{"formula": "amorphous carbon-doped silicon oxide (SiCOH) with a methyl/Si molar ratio of unity (represented by Si₂₂C₂₂O₃₃H₆₆)", "case": "reaction Si-O + HCl → Si-Cl + H-O of one molecule with one Si-O bond, one bond chosen as representative, 1.63 Å long, coordination 3 O + 1 C at the attacked Si and 2 Si at the leaving O, angle at that O 133°", "xc": "r²SCAN+rVV10", "remark": "this method missed its lab check on reaction energies; the glass is a bond-switching model", "reaction energy (from the free gas and the empty glass, negative if favourable) [eV]": 0.31}